Computed values

HgPbS₂ (space group #156) by DFT-LDA -> volume per atom 28.5 Å^3/atom
B1 zinc monoxide by PBE0@PBE -> calculated minimum vertical band gap 4.068 eV [experiment: ZnO (adamantine, P63mc): band gap = 3.3 eV (300 K)]
Al₆ZnSiN₈ (space group #6), (010) biaxial strain, ε = -0.75% by DFT (PBE) -> frequency of the lowest Γ-point optical mode (negative values denote imaginary frequencies) 166.5 cm-1, direction-averaged optical dielectric constant 4.724
Ga₆N₅P (space group #187) by PBE+D3 (remark: doubtful: it includes the strain energy of another functional's geometry) -> formation energy per atom 0.35 eV atom⁻¹
PdTa2Te5, sheet by DFT (PBEsol) (remark: doubtful) -> E_vac − E_F 4.60 eV
AgHZnP₂O₇ (space group #2) by MACE-MPA-0 (machine-learned potential) -> frequency of the lowest Γ-point optical mode (negative values denote imaginary frequencies) 33.65 cm-1
GeSi2N4 (space group Pm), +1.5% biaxial strain in the (100) plane by DFT (PBE) -> calculated minimum vertical band gap 3.382 eV
Ta5TiC6 (space group C2/m) by DFT (PBE) (remark: doubtful: it includes the strain energy of another functional's geometry) -> formation energy per atom -0.72 eV atom⁻¹